{"formula": "ScYAl2N4", "sg": "P2/m", "case": "on the lattice of ScInAl2N4", "xc": "DFT (PBEsol)", "Hill shear modulus [GPa]": 153.2, "Hill Young's modulus E_H [GPa]": 383.0}
{"formula": "Sn", "sg": "#227", "case": "at 8 GPa", "xc": "GFN1-xTB (tight binding)", "Hill shear modulus [GPa]": 9.09, "Hill Young's modulus E_H [GPa]": 26.41, "stiffness matrix element C11 [GPa]": 102.2, "stiffness matrix element C12 [GPa]": 87.40, "stiffness matrix element C44 [GPa]": 10.43, "lab value": "Sn (cubic, Fd-3m) at ambient pressure: C11 69 GPa (single crystal); Sn (gray tin (α), Fd-3m) at ambient pressure: C44 36 GPa (single crystal); Sn (gray tin, Fd-3m) at ambient pressure: C12 29.3 GPa (300 K); Sn (β (tetragonal), I41/amd) at ambient pressure: Young's modulus 44 GPa; Sn (β, I41/amd) at ambient pressure: shear modulus 18.4 GPa (293 K)"}
{"formula": "PbCdCs2F6", "sg": "#225", "xc": "DFT (PBEsol)", "Hill shear modulus [GPa]": 20.48, "Hill Young's modulus E_H [GPa]": 54.52, "stiffness matrix element C11 [GPa]": 102.5, "stiffness matrix element C12 [GPa]": 29.42, "stiffness matrix element C44 [GPa]": 13.61}
{"formula": "AlGa2SbAs2", "sg": "#156", "xc": "DFT (PBEsol)", "Hill shear modulus [GPa]": 33.47, "Hill Young's modulus E_H [GPa]": 84.86, "stiffness matrix element C11 [GPa]": 107.3, "stiffness matrix element C12 [GPa]": 40.17, "stiffness matrix element C13 [GPa]": 31.71, "stiffness matrix element C33 [GPa]": 127.1}
{"formula": "Pt2TiSc", "sg": "#38", "xc": "MACE-MPA-0 (machine-learned potential)", "Hill shear modulus [GPa]": 37.57, "Hill Young's modulus E_H [GPa]": 103.9, "isotropic Poisson ratio (VRH)": 0.383, "longitudinal wave velocity of the polycrystalline aggregate [km s⁻¹]": 4.122, "S-wave velocity of the polycrystalline material [km s⁻¹]": 1.798, "θ_D from the mean sound velocity [K]": 233.9}
{"formula": "Al2GaP2Sb", "sg": "#44", "xc": "PET-OMat-S (machine-learned potential)", "Hill shear modulus [GPa]": 37.11, "Hill Young's modulus E_H [GPa]": 93.75}
{"formula": "Al3Te2S", "sg": "#164", "xc": "SevenNet-l3i5 (machine-learned potential)", "Hill shear modulus [GPa]": 29.81, "Hill Young's modulus E_H [GPa]": 75.87, "stiffness matrix element C11 [GPa]": 92.92, "stiffness matrix element C12 [GPa]": 32.52, "stiffness matrix element C13 [GPa]": 41.54, "stiffness matrix element C33 [GPa]": 82.99}
{"formula": "Cr3VC4", "sg": "#47", "xc": "PET-OMat-S (machine-learned potential)", "Hill shear modulus [GPa]": 182.8, "Hill Young's modulus E_H [GPa]": 448.5, "isotropic Poisson ratio (VRH)": 0.227, "longitudinal wave velocity of the polycrystalline aggregate [km s⁻¹]": 9.153, "S-wave velocity of the polycrystalline material [km s⁻¹]": 5.441, "θ_D from the mean sound velocity [K]": 876.5}